crystal	space group	case	method	remark	result
Sn2OF2	P4_2/nmc	-	PBEsol	-	hole mass (harmonic mean over directions) 1.311 m_e
MnFe7	I4/mmm	-	PBEsol	-	net magnetic moment 2.0 μB/atom
LuOH	F-43m	-	HSE06	doubtful: it includes the strain energy of another functional's geometry	formation energy -2.4 eV/atom
YSc2In2N5	R3m	+2.25% [0001] uniaxial strain	r²SCAN	-	mean transverse strain -0.413 %